Computed values

WCl6/SiH4 thermal ALD of WSi2 (WCl6 dosed first) on Si-terminated t-WSi2(112) (t = tetragonal), doses: 10 Pa for 2 s then 100 Pa for 10 s, with 5 s purges by a mean-field microkinetic model on optB88-vdW//rev-vdW-DF2 (worse than guessing on published processes) (remark: this model missed its lab check; some by-products' volatility is assumed; saturation is unsure, as dense layers rebuild the surface; no growth of WSi2; that may be false, as this functional puts deposition too far uphill; the amount may depend on the film's assumed reach) -> net Si growth per cycle (300 °C) 0.00 atoms/nm², net W growth per cycle (300 °C) 0.00 atoms/nm²
thermal ALD of TiSi2 on Si-terminated C49-TiSi2(021) (axes a < c < b) from Ti(N(CH3)2)4, then SiH3N(CH3)2, doses: 10 Pa for 2 s then 100 Pa for 10 s, with 5 s purges by a mean-field microkinetic model on r²SCAN+rVV10//rev-vdW-DF2 (worse than guessing on published processes) (remark: this model missed its lab check; the model has no sink for the precursor's carbon, so any that stays limits growth; no growth of TiSi2, with solid Si3N4 favoured; that may be false, as this functional puts deposition too far uphill) -> net Si growth per cycle (200 °C) 0.00 atoms/nm², net Ti growth per cycle (200 °C) 0.00 atoms/nm², net Si growth per cycle (300 °C) 0.00 atoms/nm², net Ti growth per cycle (300 °C) 0.00 atoms/nm², net Si growth per cycle (400 °C) 0.00 atoms/nm², net Ti growth per cycle (400 °C) 0.00 atoms/nm²
thermal ALD of TaSi2 on Si-terminated TaSi2(10-12) using TaBr5 and then SiH2I2, doses: 10 Pa for 2 s then 100 Pa for 10 s, with 5 s purges by a mean-field microkinetic model on optB88-vdW//rev-vdW-DF2 (worse than guessing on published processes) (remark: this model missed its lab check; some by-products' volatility is assumed; no growth of TaSi2; that may be false, as this functional puts deposition too far uphill; the outcome rests on a by-product's vapour pressure, which is very unsure) -> net Si growth per cycle (200 °C) 0.15 atoms/nm², net Ta growth per cycle (200 °C) 0.077 atoms/nm²